Simulation summary

HSE06 ΔSCF on r2SCAN geometries run on m-zirconium(IV) oxide, N atom occupying an O lattice site complexed with a C atom occupying an O lattice site (NO–CO), charge +1, on the O site with 3 Zr at 2.05 to 2.16 Å, atom: Zr with 5 O at 2.11 to 2.18 Å, 1 N at 2.15 Å and 1 C at 2.34 Å, 2.2 Å from the defect (remark: such values missed their lab check, which had only other elements; less sure, as charge may have moved towards the hole) finished: Zr 3d core-level binding energy shift from the defect-free crystal = -0.78 eV
scalar-relativistic r2SCAN run on pair of neutral Na and Nb atoms in vacuum, lowest-energy state found, with respect to the isolated atoms (remark: not checked against measurements) finished: V(r = 0.5 Å) = 924.0 eV, V(r = 0.6 Å) = 512.3 eV, V(r = 0.7 Å) = 297.1 eV, V(r = 0.8 Å) = 184.4 eV, V(r = 0.9 Å) = 121.6 eV, V(r = 1 Å) = 83.25 eV
ωB97M-V/SMD//B3LYP-D4 run on rupture of the silicon–carbon bond of the low-k organosilicate model compound Si(CH3)2(OH)-CH3 by the HF2⁻ anion in an aqueous medium, direct reaction in 1 M etchant without forming an adduct, 3 extra explicit solvent waters (remark: this method missed its lab check; the change with temperature is unreliable; B3LYP-D4 and ωB97M-V disagree, so the saddle may be misplaced) finished: ΔG‡(80 °C, largest rise from reactants or any earlier minimum) = 169.0 kJ/mol, log10 of the Eyring rate constant per bond (s⁻¹) at 80 °C and 1 M etchant = -12.1
DFT-HSE06 run on α-quartz silicon(IV) oxide, P atom occupying a Si lattice site complexed with a F atom occupying an O lattice site (PSi–FO), charge -1, spin 1/2, about C1 symmetry, nucleus: F with 1 Si at 1.69 Å, part of the defect, 2.64 Å from the atom with the most spin (remark: this charge is never the stable one; in a test radical the isotropic part was over 25% off the all-electron value) finished: a_iso(¹⁹F) = 151 MHz, ¹⁹F axial hyperfine parameter (A∥ − a_iso)/2 = 65.8 MHz
PBEsol + non-self-consistent spin-orbit coupling on rescaled r2SCAN geometries run on RhAl (rhodium aluminide) (Pm-3m), freestanding 0.77 nm (111) film, 9 atomic layers, Al-terminated on both sides, T = 300 K, transport along [10-1] (remark: not checked against measurements) finished: Sharvin conductance per unit width with E_F shifted by -0.2 eV = 6.03 G₀/nm, Sharvin conductance per unit width with E_F shifted by -0.1 eV = 5.42 G₀/nm, Sharvin conductance per unit width with E_F shifted by +0.1 eV = 5.78 G₀/nm, Sharvin conductance per unit width with E_F shifted by +0.2 eV = 6.16 G₀/nm
HSE06 on r2SCAN geometries run on amorphous mixed oxide of indium, gallium and zinc in the atomic proportions 3:1:2, O atom (bonded to 2 In and 1 Zn; 2.94 Å from the defect) at an O vacancy holding two H (charge 0; as two H on metals; the missing O was bonded to 1 In, 1 Ga and 2 Zn; nearest metals Zn at 1.9 Å, Ga at 1.9 Å, Zn at 2.2 Å, In at 2.8 Å and Ga at 3.4 Å) (remark: such values missed their lab check; a learned potential made the glass) finished: C_Q (e²qQ/h) of ¹⁷O = 4.66 MHz
RPBE on rescaled rev-vdW-DF2 geometries run on platinum replacing one titanium atom 1.0 Å below the silicon-terminated (021) face of C49-TiSi2, axes a < c < b (remark: the same calculation in rev-vdW-DF2 missed its lab check on pure metals; the real surface would probably be partly covered by its own adatoms) finished: Pt_Ti defect formation energy with chemical potentials from solid Pt and solid Ti = 0.65 eV, energy of the impurity at this site relative to the same kind of site 4.5 Å deep (negative means more stable here) = -1.59 eV
r2SCAN on r2SCAN+rVV10 geometries run on bare NiSi(010), in the setting Pnma, whose b is the shortest axis, surface Ni atom (bonded to 4 Si, and to Cl of the adsorbate; 0.1 Å above the adsorbate-free surface's top heavy atom) beside reacted Si2Cl6 (split into Cl4Si2 (on Ni and Si) and 2 × Cl (on Si)), coverage 0.89 per nm² (remark: the thin slab distorts; the surface is metastable, as it has a lower form; other products may be lower) finished: Bader effective charge of nickel in the ground state = -0.29 e, QTAIM charge of Ni in the presence of the core hole, including the hole's charge = 0.07 e
DFT-r2SCAN run on amorphous InGaZnO4 quenched at 3 K/ps, Ga atom (bonded to 4 O; 3.06 Å from the defect) at an O vacancy holding one H (charge -1; as H on metal; the missing O was bonded to 2 Ga and 2 Zn; nearest metals Zn at 1.3 Å, Zn at 1.6 Å, Ga at 2.3 Å, In at 2.8 Å and Ga at 3.2 Å) (remark: not checked against measurements; a learned potential made the glass; it may ionize in a larger cell; metals trap two of the electrons, and in HSE06 such forms are almost never as stable as charge +1; without the cell's charged background, about 0.2 eV higher per unit of positive charge; with the core hole its sign may differ) finished: ΔE_B(Ga 1s, initial state) with respect to the pristine-film Ga average = 0.25 eV, initial-state Ga 1s core-level binding energy shift relative to the same atom in the defect-free structure = -0.02 eV
optB88-vdW//rev-vdW-DF2 run on BBB_ad → B2_ad + B_ad on δ-Ni2Si (100) (Ni-terminated, axes b < a < c) (remark: not checked against measurements) finished: surface reaction energy ΔE, each adsorbate in its own cell = 0.51 eV
transition-state theory on r2SCAN+rVV10 run on bare Ru(0001), reaction Ru(tmm)(CO)3 → C7H5O3Ru* + H* (by C-H scission; Ru(tmm)(CO)3 = tricarbonyl(trimethylenemethane)ruthenium) at a full inhibitor layer of bis(dimethylamino)dimethylsilane (bound by SiMe2(NMe2)2 → SiC6H17N2* + ½ H2; 1.9 per nm²), 1.57 nm² cell, gas at 10 Pa (remark: not checked against measurements; an unconfirmed saddle; the inhibitors move aside, over an unknown barrier; with estimated vibrations) finished: Arrhenius activation energy for reaction from the adsorbed state (250 °C) = 0.68 eV, lg(A/s⁻¹) for the forward reaction of the adsorbed reactant, T = 250 °C = 12.5, lg(k/s⁻¹) for the reaction starting from the adsorbed state, 250 °C = 5.9, log k_b (base 10, backward reaction, s⁻¹) at 250 °C = 5.9, log10 of the reaction probability per impingement at T = 250 °C = -7.9
detailed balance with unit sticking on r2SCAN+rVV10//rev-vdW-DF2 run on SiH2F2 adspecies on the Si termination of TaSi2(10-12) (remark: the same calculation in rev-vdW-DF2 missed its lab check on binding energies) finished: log10 k_des (s⁻¹) at 200 °C = 7.3, log10 k_des (s⁻¹) at 300 °C = 9.0, log10 k_des (s⁻¹) at 400 °C = 10.1
PBEsol + Landauer transport run on tantalum on the Co sublattice at the Σ11 (113)[1-10] symmetric tilt grain boundary in fluorite CoSi2, segregant areal density 2.13 nm^-2 (remark: the same calculation in r2SCAN missed its lab check on pure metals' clean boundaries; may not be converged) finished: RA_doped − RA_clean = 0.43 fΩ m², specific resistance = 2.31 fΩ m², average reflection probability R = 65.1 %, Landauer conductance per unit area = 0.2824 ×10¹⁵ S/m²
PBEsol on HSE06 geometries run on 4H-carborundum (P63mc), C vacancy complexed with a Si-on-C antisite (VC–SiC), 4H polytype, charge +1, spin 1/2, on the quasi-cubic site of C and the quasi-cubic site of C, about C1 symmetry, nucleus: C with 4 Si at 1.86 to 1.91 Å, 4.96 Å from the atom with the most spin finished: ¹³C isotropic hyperfine parameter a_iso = 26.1 MHz, ¹³C anisotropic hyperfine parameter b (A∥ = a + 2b) = 4.25 MHz, Voronoi spin population of the atom = 0.043 electrons
ωB97M-V//ωB97X-D3(BJ) run on dissociative attachment process e + SF3Cl → F + SF2Cl⁻ in the gas phase (remark: not checked against measurements) finished: E_th (thermochemical, 0 K) = 0.30 eV
r2SCAN+rVV10//rev-vdW-DF2 run on decomposition of Ni(CO)4* to Ni(CO)3* + CO* on the (110) face of NiAl terminated by both aluminum and nickel and carrying 12.8 Al adatoms per square nanometer, lateral cell area: 0.94 nm² (remark: the same calculation in rev-vdW-DF2 missed its lab check on clean surfaces' barriers; the surface itself rearranges; an adsorbed state may be short-lived; the saddle has no imaginary mode on a rigid slab) finished: activation barrier relative to the adsorbed reactant = 0.61 eV
ωB97M-V/SMD//B3LYP-D4 with no outer waters run on aqueous [Ni(OH)2(H2O)4], octahedral, triplet finished: IAO charge on Ni = 1.38 e, average H2O ligand charge (IAO) = 0.05 e, ⟨q_IAO⟩ of the OH ligands = -0.79 e, intrinsic atomic orbital (IAO) charge of the most positive hydrogen = 0.428 e, Ni atomic spin density = 1.78
HSE06 ΔSCF on r2SCAN geometries run on amorphous mixed oxide of indium, gallium and zinc in the atomic proportions 4:1:1, Zn atom (neighbours O at 1.92, 1.97, 2.03 and 2.44 Å; nearest metal Zn at 2.84 Å; 3.95 Å from the defect) at an O vacancy (charge +2; the missing O was bonded to 3 In and 1 Ga; nearest metals Ga at 1.6 Å, In at 2.1 Å, In at 2.5 Å, In at 2.8 Å and In at 3.3 Å) (remark: not checked against measurements; a learned potential made the glass; without the cell's charged background, about 0.2 eV higher per unit of positive charge) finished: ΔE_B(Zn 2p) with respect to the pristine-film Zn average = 0.29 eV
rev-vdW-DF2 run on reaction Ir(acac)3(g) + 9/8 AlH3(N(CH3)3)(g) → Ir(s) + 9/8 AlH2(acac)(g) + 15/4 CH3CHO(g) + 33/16 C2H4(g) + 9/8 HCN(g), acac: acetylacetonate (remark: this method missed its lab check, putting depositions too far uphill) finished: reaction energy without zero-point or thermal corrections = 2.58 eV, Gibbs reaction energy at 200 °C, all gases at 1 bar each = -2.97 eV, Gibbs reaction energy at 300 °C, all gases at 1 bar each = -4.01 eV, Gibbs reaction energy at 400 °C, all gases at 1 bar each = -5.04 eV
ωB97M-V/SMD//B3LYP-D4 run on wet-etch step in which aqueous HF2⁻ breaks the Ge-O bond of the SiGe oxide model Ge(OH)3-OSiH3, extra explicit waters: 3, etchant: 1 M, mechanism: associative (remark: this method missed its lab check) finished: G(reactant complex) − G(separated reactants) at 25 °C = 11.7 kJ/mol, Gibbs free energy of the first transition state (Ge-F bond formation) relative to the separated reactants at 25 °C = 24.6 kJ/mol, ΔG of the adduct intermediate with respect to the separate reactants at 25 °C = 4.1 kJ/mol, relative Gibbs energy of TS2 (Ge-O cleavage and H transfer, 25 °C, separated reactants = 0) = 33.1 kJ/mol, Gibbs free energy of the product complex relative to the separated reactants at 25 °C = -10.6 kJ/mol
HSE06 ΔSCF on r2SCAN+rVV10 geometries run on amorphous HfO2 surface at a coverage of 6.7 OH per nm², surface Hf atom (bonded to 7 O; 2.6 Å below the adsorbate-free surface's top heavy atom) beside intact adsorbed HfCp(NMe2)3, areal coverage of 0.84 per square nanometer (remark: its lab check passed, but had no case like this; one small patch, and a learned potential made the glass; its calibration, in a metal, may not carry over; at best metastable, as a reacted form is lower; a bond of the surface opens; less sure for a transition metal in a compound) finished: Hf 4f7/2 core ionization energy (relative to the vacuum level of the surface with no adsorbate, calibrated using one experimental peak) = 21.11 eV
DFT-HSE06 run on monoclinic P21/c phase of Hf0.5Zr0.5O2 with 6.25 cat.% Sc, a compensating O-vacancy site fraction of 1.56% and an uncompensated one of 1.56%, 0 GPa, Hf15Zr15Sc2O62 quasirandom supercell, single configuration (remark: not checked against measurements) finished: smallest pseudocubic lattice constant = 5.142 angstrom, intermediate-length cell edge in the pseudocubic setting = 5.174 angstrom, longest pseudocubic lattice parameter = 5.308 angstrom
transition-state theory with Eckart tunneling on CCSD(T)//ωB97X-D3(BJ) run on the gas-phase silylation AlCl3 + SiHCl3 → Al(SiCl3)Cl2 + HCl (remark: not checked against measurements) finished: decadic logarithm of the reaction rate constant in cm³ per molecule per second at 100 °C in the high-pressure limit = -38.9, decadic logarithm of the reaction rate constant in cm³ per molecule per second at 200 °C in the high-pressure limit = -33.8, decadic logarithm of the reaction rate constant in cm³ per molecule per second at 300 °C in the high-pressure limit = -30.4, decadic logarithm of the reaction rate constant in cm³ per molecule per second at 400 °C in the high-pressure limit = -28.0
harmonic transition-state theory on optB88-vdW//rev-vdW-DF2 run on CHOH* → HCO* + H* on W(110) (remark: the same calculation in rev-vdW-DF2 missed its lab check on barriers) finished: lg(k_fwd/s⁻¹) at 200 °C = 7.7, lg(k_fwd/s⁻¹) at 300 °C = 8.6, lg(k_fwd/s⁻¹) at 400 °C = 9.3, log10 of the reverse rate coefficient in s⁻¹ per surface site at 300 °C, for unit coverages of the reacting species = -5.2